DFT results

Task: estimate the r2SCAN+rVV10 result for InVS2Se2 in P3m1, no. 156 (same cell size and shape as BiVS2Se2).
Answer: magnetization M 0.15 μB per atom

Task: estimate the SCAN result for KLaFeTaO6 in F-43m (remark: doubtful: it includes the strain energy of another functional's geometry).
Answer: E_form -2.70 eV/atom

Task: estimate the DFT (PBEsol) result for BaCdOS in Cmcm, no. 63 (same cell size and shape as BaZnOS) (remark: without LO-TO splitting).
Answer: ω_max(Γ) 591 cm-1

Task: estimate the PET-OMAD-S (machine-learned potential) result for ordered VSi0.5Ge0.5 in Pmmm, no. 47.
Answer: bulk modulus B 170 GPa